First-principles data

At the vdW-DF-C09 level, RuCo₂CuRh₂Al₆ in Pmm2, orthorhombic shows a N(E) within ~0.4 eV of E_F of 0.394 states/eV per atom.
According to BEEF-vdW, Y₂ScZn₆Al₆ in Fmmm, orthorhombic (under uniaxial strain of +1.2% in the [001] direction) has a N(E) within ~0.4 eV of E_F of 0.293 states/eV per atom.
According to SCAN+rVV10, PtIn2 in I4/mcm (on the lattice of RhIn2) has a N(E) within ~0.4 eV of E_F of 0.433 states/eV per atom.
At the BEEF-vdW level, Hf3GaC2 in P63/mmc shows a N(E) within ~0.4 eV of E_F of 0.246 states/eV per atom.
At the BLYP+SOC level, Ta2WFe in P4/mmm (spins alternating (100) planes) shows a N(E) within ~0.4 eV of E_F of 0.753 states/eV per atom, a maximum atom-resolved spin moment of 0.580 μ_B and a largest orbital moment magnitude on any atom of 0.040 μ_B.
According to vdW-DF-C09, VRe3Te8 in R-3m has a N(E) within ~0.4 eV of E_F of 0.748 states/eV per atom.
At the TASK level, SrPtPb in P2₁3, cubic shows a N(E) within ~0.4 eV of E_F of 0.414 states/eV per atom.
At the WC level, Sn₃Pb₃C₄Ge₂ in Pmm2, orthorhombic shows a N(E) within ~0.4 eV of E_F of 0.155 states/eV per atom.